DFT results

Q: What does r2SCAN+rVV10 give for Ag3AsSe4 (space group Pmn21)?
A: The net magnetization is 0.00 μB per atom.

Q: What does r2SCAN give for the hexagonal ZnYSi (10-13) surface (space group P6_3/mmc)?
A: The E_surf is 1.41 J m-2.